DFT results

Compound, Symmetry, Functional, Volume [Å³ per atom]
MgCsH₃, R3̄m, r2SCAN, 16.6
SrSeCl, P21/c, vdW-DF-cx, 28.8